Calculated properties

| Compound | Space group | Case | Functional | Result |
|---|---|---|---|---|
| fluorite-type nickel disilicide | - | (1 1 0)-oriented surface, 9.5 Å film | DFT (PBE) | density of states within about 0.2 eV of the Fermi energy 0.327 states/eV per atom |
| lanthanum monoselenide | - | (110)-oriented film, about 8 Å thick | r2SCAN+SOC | density of states within about 0.2 eV of the Fermi energy 0.572 states/eV per atom |
| TaNb3N4 | Imm2 | - | DFT (PBE) | density of states within about 0.2 eV of the Fermi energy 0.193 states/eV per atom |
| VGe2Sb | R3m, No. 160 | (11-20)-oriented surface, 3.6 Å film | DFT (PBEsol) | density of states within about 0.2 eV of the Fermi energy 0.734 states/eV per atom |
| silver | Fm-3m, No. 225 | (0 0 1)-oriented surface, 6.2 Å film | DFT-LDA | density of states within about 0.2 eV of the Fermi energy 0.366 states/eV per atom |
| La2PI2 | P-3m1, No. 164 | - | LDA (VWN) | density of states within about 0.2 eV of the Fermi energy 0.366 states/eV per atom |
| tantalum niobium silicide Ta2NbSi6 | C222, No. 21 | (0 0 1)-oriented surface, 6.6 Å film | DFT (PBEsol) | density of states within about 0.2 eV of the Fermi energy 0.838 states/eV per atom |
| Ta4NbC5 | C2/m | - | DFT (PBE) | density of states within about 0.2 eV of the Fermi energy 0.330 states/eV per atom; GH 214.9 GPa; aggregate Young's modulus Y (VRH) 526.6 GPa |